Simulation summary

At the r²SCAN level, BiRbO₂ (space group C2/c, #15) shows a bulk modulus of 28 GPa.